According to rev-vdW-DF2, MoOCl3_ads on molybdenum (110) (remark: this method missed its lab check on binding energies; some starts fell apart, so it may be short-lived) has a harmonic ΔG_ads at 200 °C, 10 Pa of -3.83 eV, a harmonic ΔG_ads at 300 °C, 10 Pa of -3.53 eV and a harmonic ΔG_ads at 400 °C, 10 Pa of -3.22 eV.
According to r²SCAN, Ge on Al's site next to a vacancy of Al in alpha-Al2O3 [R-3c] (charge -2, atom: O with 2 Al at 1.80 Å and 1 Ge at 1.85 Å, 1.9 Å from the defect) has a ground-state Bader charge of O of -1.53 e and a Bader charge difference Δq of O (defective minus pristine crystal) of 0.15 e.
According to B2GP-PLYP-D3(BJ)//ωB97X-D3(BJ), the gas-phase dissociative electron attachment e⁻ + AlMe(NMe2)2 → Al(NMe2)2 + CH3⁻ (remark: not checked against measurements) has a thermodynamic energy threshold E_thr at 0 K of 3.58 eV.
At the LAK on r²SCAN geometries level, an O atom (bonded to 2 In and 2 Zn; 2.98 Å from the defect) at interstitial H (charge +1; as a hydroxyl; nearest metals Zn at 2.4 Å, In at 2.5 Å, Zn at 2.5 Å, In at 2.6 Å and In at 2.6 Å) in amorphous In-Ga-Zn-O (In:Ga:Zn = 4:2:3) (remark: such values missed their lab check; a learned potential made the glass) shows a ¹⁷O quadrupolar coupling constant C_Q of -2.84 MHz.
At the ωB97M-V//ωB97X-D3(BJ) level, gaseous Zn(acac)⁻ (anion of: (acetylacetonato)zinc) shows a lowest-energy spin multiplicity of 1.
At the rev-vdW-DF2 level, an ordered monolayer of the phosphonic acid C11H23O3P (R-PO(OH)2 → RPO3H* + ½ H2, R = undec-10-enyl) on bare Co(0001) (3.81 molecules per nm², 1 per cell) (remark: this kind of calculation missed its lab check; such tilts were far too large) shows a tail tilt angle θ from the surface normal of 51 deg.
At the r²SCAN level, a Zn atom (bonded to 4 O at 1.87 to 2.04 Å) in InGaZnO4 in the amorphous phase (no defects, quench #7) (remark: such values missed their lab check; a learned potential made the glass) shows an electric quadrupole interaction constant C_Q(⁶⁷Zn) of -24.2 MHz and a quadrupolar asymmetry parameter ηQ of 0.88.
At the rev-vdW-DF2 on r²SCAN+rVV10 geometries level, the reaction Si-O + H2 → Si-H + H-O of one molecule with one Si-O bond in organosilicate glass (SiCOH) with one methyl group to each Si (modelled as Si22C22O33H66) (at one 1.63 Å bond picked as typical, with the attacked Si bonded to 3 O and 1 C, and the leaving O to 2 Si at an angle of 133° to the bond) (remark: barely checked against measurements; the glass is a bond-switching model; probably about 0.2 eV too low, to judge by coupled cluster on molecules) shows an E(TS) − E(free molecule) − E(empty glass) of 2.57 eV and an activation energy Ea from the lowest-energy pre-reaction state at the bond of 2.44 eV.
According to optB88-vdW//rev-vdW-DF2, the reaction Ti(N(CH3)2)4* + H* → Ti(N(CH3)2)3* + HN(CH3)2* on Si-terminated C54-TiSi2(111) (remark: this method puts whole depositions too far uphill) has a reaction energy for separately adsorbed reactants and products of -0.08 eV.
According to ωB97M-V//ωB97X-D3(BJ), gaseous [LiH]2 (name: lithium hydride dimer) (remark: not checked against measurements; the ion is at best metastable) has an EA_ad (rearranged anion structure) of -0.08 eV and an anion VDE (rearranged anion structure) of 0.85 eV.
According to RPBE, a 3-atom Al cluster on the bare TiN(100) surface (no reaction with the surface) (remark: the same calculation in r2SCAN+rVV10 missed its lab check) has an energy of the heaped or upright form less the flat-lying form of 0.72 eV.
At the HSE06 on r²SCAN geometries level, an H atom (of a hydroxyl; nearest O at 0.968 and 2.78 Å; its O has In at 2.25 Å (which has 6 O), In at 2.37 Å (6 O)) at interstitial H (charge -1; as a hydroxyl; nearest metals In at 2.7 Å, In at 2.7 Å, In at 3.0 Å, In at 3.3 Å and In at 3.5 Å) in amorphous In-Ga-Zn-O (In:Ga:Zn = 3:1:1) (remark: such values missed their lab check, which had only other elements; a learned potential made the glass; it may ionize in a larger cell; metals trap two of the electrons, and in HSE06 such forms are almost never as stable as charge +1) shows a quadrupolar coupling C_Q(²H) of 0.302 MHz and a quadrupolar asymmetry parameter ηQ of 0.08.
According to r²SCAN+rVV10, the etch step Cl2(g) → Cl (held as an anion, near the surface but with no covalent bond to it) + Cl (on the site's own Si and its neighbour Si), with the surface's Si-Si (the named bond) parted (the first reaction of Cl2 near the Si-Si dimer bond of (*Si)2(*SiCl)SiCl) on Si(100)-(2×1), with one Cl on each dimer atom (1.18 nm² cell) (remark: this method missed its lab check on barriers; another bond may react more easily) has an intrinsic barrier from the adsorbed state of 0.64 eV, an energy of the TS referenced to the separated reactants of 0.46 eV, a barrier height for the reverse reaction of 0.73 eV and an overall barrier (largest rise from any state to a later one) of 0.64 eV.
At the HISS level, Ga on N's site in wurtzite GaN [P63mc] (net spin 3 μB at charge +1 and 2 μB at charge 0) (remark: this method missed its lab check) shows a (+/0) donor level above the valence band of 2.51 eV and a (+/0) donor level below the conduction band of 1.55 eV.
According to PBEsol ΔSCF on r²SCAN+rVV10 geometries, an O atom (in ClMoO2; bonded to Mo) of the adsorbed product of the step MoO2Cl2 → MoO2Cl* + Cl* on bare TiO2 anatase (101) surface (at a coverage of 0.86/nm²) (remark: not checked against measurements; the product may have lower forms) has an O 1s binding energy shift relative to O bonded to Mo in gas-phase MoO2Cl2 of -1.66 eV.
At the r²SCAN+rVV10 level, the reaction P-O + HF → P-F + H-O of one molecule with one P-O bond in BPSG with an atomic ratio B:P:Si = 3:2:14 (modeled as Si28B6P4O75) (at one 1.57 Å bond picked for a low transition state and for a low product, with the attacked P bonded to 4 O, and the leaving O to 1 P and 1 Si at an angle of 151° to the bond, with the molecule beside it, before it reacts) (remark: the glass is a bond-switching model) shows a Bader effective charge of the P being attacked of 3.80 e, a leaving O Bader charge of -1.59 e, an AIM charge on the fluorine atom from the reactant molecule of -0.80 e and a QTAIM charge of the transferred H atom of 0.75 e.
According to PBE0-D3(BJ)/SMD//B3LYP-D4, SiF3–OSi(OH)2F + H2O (aqueous Si–O cleavage, SiO2 cluster model) (associative mechanism in pure water, 3 extra explicit H2O, alternative to the lowest-energy path found) (remark: this method missed its lab check) has an overall free-energy barrier ΔG‡ (25 °C, largest climb from the reactants or any earlier minimum) of 28.5 kJ/mol.
At the transition-state theory on rev-vdW-DF2//r²SCAN+rVV10 level, the reaction [C5H7O2]* + Hf(NEtMe)4 → NEtMe* + [C5H7O2]Hf(NEtMe)3* (Hf(NEtMe)4 = tetrakis(ethylmethylamido)hafnium) at a full inhibitor layer of acetylacetone (enol) (bound by Hacac → C5H7O2* + ½ H2; 2.7 per nm²) on clean W(110) surface (1.48 nm² supercell, gas pressure 10 Pa) (remark: not checked against measurements; from a constrained structure, not a true saddle; the final products' energy is unknown; with estimated vibrations) shows a common logarithm of the net per-site reaction rate in s⁻¹ at 150 °C, competition from other reactions ignored of -58.1, a common logarithm of the net per-site reaction rate in s⁻¹ at 250 °C, competition from other reactions ignored of -48.4 and a common logarithm of the net per-site reaction rate in s⁻¹ at 350 °C, competition from other reactions ignored of -41.7.
At the B3LYP-D4/C-PCM level, the first intermediate in the aqueous cleavage of the Si-N bond of SiF3-NHSiH3 (a cluster model of silicon nitride) by H3PO4 with H3O⁺ (3 further explicit waters, etchant at 1 mol/L, its parts already together, associative path; at this point: adduct) shows an interatomic distance r(Si-N) for the bond to the departing group of 1.702 Å, an interatomic distance between Si and O in the new bond of 1.832 Å and a new bond–leaving group bond angle of 89 deg.
According to transition-state theory on HSE06-D3(BJ)//r²SCAN+rVV10, the reaction O-H* + Hf(MeCp)2Me(OMe) → O-Hf(MeCp)2Me* + MeOH (Hf(MeCp)2Me(OMe) = methoxo(methyl)bis(methylcyclopentadienyl)hafnium) at a full inhibitor layer of (dimethylamino)trimethylsilane (bound by SiMe3(NMe2) + H* → SiC3H9* + C2H7N; 2.5 per nm²), less one molecule per cell, on amorphous HfO2 with 6.7 OH per nm² (1.19 nm² cell, gas at 10 Pa) (remark: not checked against measurements; one patch of a glass that a learned potential made; with estimated vibrations) has a log k (base 10, k in s⁻¹) for the surface reaction from the adsorbed state at 250 °C of -5.8.
According to ωB97M-V/SMD//B3LYP-D4, the second intermediate in the aqueous cleavage of the Si-H bond of Si(OSiH3)(SiH3)(OH)-H (a cluster model of silicon with oxygen) by OH⁻ (3 further explicit waters, etchant at 1 mol/L, associative path; at this point: with the bond broken and a new group on the center) has a central Si atomic charge (IAO) of 1.51 e and an IAO charge q(H) of the leaving atom of -0.53 e.
According to r²SCAN+rVV10, the rock-salt polymorph of MgO ((001) film at 0% biaxial strain, space group Fm-3m, pseudocubic axes a ≤ b) (remark: this method missed its lab check; r2SCAN+rVV10 missed a lab check of how strain shifts anatase's soft mode) has a soft TO mode frequency for E ∥ a of 412 cm^-1, an ω_soft (E ∥ b) of 412 cm^-1, a soft-mode frequency (E ∥ c) of 412 cm^-1, an a-axis soft-mode contribution normalized to the a-axis ionic dielectric constant of 1, a relative weight of the soft mode in the phonon part of the permittivity (E ∥ b) of 1 and a relative contribution of the soft mode to the lattice dielectric constant along c of 1.
At the r²SCAN+rVV10 level, the reaction Si-CH3 + HCl → Si-Cl + CH4 of one molecule with one Si-CH3 bond in porous OSG (SiCOH) network of composition Si27C18O45H54 with three Si atoms for every two methyl groups (at a typical Si–C linkage of 1.83 Å, target Si bonded to 3 O and 1 C, leaving C to 3 H and 1 Si, with Si–C–X angles of 110°, 111° and 111°) (remark: this method missed its lab check on reaction energies; the glass is a bond-switching model) shows a reaction energy (relative to the gas-phase molecule and pristine glass, by-product in the gas phase, negative if exothermic) of -0.94 eV.
According to scalar-relativistic r²SCAN, an isolated pair of neutral Ar and Ta atoms (lowest electronic state found) has an energy of the HOMO with the atoms 0.7 Å apart of -4.72 eV, an energy of the HOMO with the atoms 0.8 Å apart of -4.58 eV, an energy of the HOMO with the atoms 0.9 Å apart of -3.98 eV, an energy of the HOMO with the atoms 1 Å apart of -4.35 eV, an energy of the HOMO with the atoms 1.1 Å apart of -4.20 eV and an energy of the HOMO with the atoms 1.2 Å apart of -3.26 eV.